First-principles data

| Formula | Symmetry | System | Theory | Minimum As–As separation [Å] |
|---|---|---|---|---|
| ZrSn3AsTe7 | Cm | close dopant pair | PBEsol | 4.837 |
| Hf12As2S19Se3 | P1 | close dopant pair | r2SCAN+D3(BJ) | 2.495 |